DFT results

At the r2SCAN level, monoclinic Zn2Hg2STe3 [Cm, No. 8] shows a length of lattice vector a of 16.20 angstrom, a lattice constant b of 4.370 angstrom and a lattice parameter c of 7.524 angstrom.